DFT results

Q: What does HSE06 give for neutral Snᵢ in SSn₃Zr₅ in P6₃/mcm, #193 (36-atom cell) (remark: doubtful: the average over energy may be far from the value at the Fermi level itself, and can even change the other way)?
A: The DOS within ~0.4 eV of EF is 0.361 states/eV per atom.

Task: estimate the HSE06 result for Cu_Pt (site 2 of 4) in CaPt₈Y₃ in P3m1, #156 (1 in 24).
Answer: DOS within ~0.4 eV of EF 0.433 states/eV per atom

Q: What does MN15-L give for In_Mo in molybdenum diphosphide (MoP₂) in Cmc2₁, #36 (25% In)?
A: The DOS within ~0.4 eV of EF is 0.278 states/eV per atom.

Q: What does PBEsol give for a (110) slab of hafnium monosulfide (HfS) in I4₁md, #109 (8.3 Å film)?
A: The E_surf is 1.84 J/m².

Task: estimate the r2SCAN result for neutral Pd_Mg (14-fold site) in AgMg₄PdPt₂ in R3̄m, #166 (32-atom cell).
Answer: mean outward relaxation of the nearest neighbours around the defect -0.009 angstrom and largest displacement of a host atom 0.064 angstrom

Q: What does OFR2 give for a bromine substitutional on arsenic (6-fold site) in tungsten diarsenide in C2/m, monoclinic (12.5% Br doping)?
A: The DOS within ~0.4 eV of EF is 0.457 states/eV per atom.

Q: What does r2SCAN give for CaGe₂Pd₄ in P4₂/mnm, #136?
A: The computed Eg is 0.00 eV.

Task: estimate the HSE06 result for the (001) Ti₄Zr surface in I4/m, #87 (8.3 Å film).
Answer: work function Φ 3.87 eV

Task: estimate the r2SCAN result for Mg₂Pd₃Sc in P4/mmm, #123.
Answer: a-axis lattice constant 3.252 angstrom and unit cell dimension c 9.368 angstrom

Q: What does HSE06 give for an ultrathin sheet of Br₆Li₂Re in P3̄1m, #162 (1 layer) (remark: not the ground state)?
A: The net spin moment is 0.33 μB/atom.

Q: What does SevenNet-0 (machine-learned potential) give for neutral Geᵢ in Ge₅La₈Sn in I4̄, #82 (28-atom cell, from the pure elements)?
A: The E_form is 0.16 eV.

Task: estimate the HSE06 result for Cd_Bi (site 1 of 2) in triclinic bismuth tantalate (1 in 4).
Answer: a-axis lattice constant 5.465 angstrom, unit cell dimension b 7.787 angstrom, unit cell dimension c 7.654 angstrom, average of the 7 shortest interatomic distances from the doping site 2.461 angstrom and change in cell volume per atom -2.634 %

Task: estimate the r2SCAN result for hexagonal BTO.
Answer: computed widest band gap in the vicinity of the Fermi level 2.247 eV and computed energy of the lowest unoccupied state relative to the highest occupied state 2.247 eV
As measured, BaTiO3 (P4mm) has a band gap of 3.3 eV (n-type).

Task: estimate the optB88-vdW result for the (110) HfInScZn surface in P4mm, #99 (6.7 Å film) (remark: doubtful: it includes the strain energy of another functional's geometry).
Answer: E_surf 1.48 J/m²

Q: What does BEEF-vdW give for CsRb3F8 in Immm?
A: The computed Eg is 0.00 eV.

Q: What does vdW-DF-cx give for Pd_Cu in AlCuIrRu in P4mm, #99 (1 in 8)?
A: The DOS within ~0.4 eV of EF is 0.718 states/eV per atom.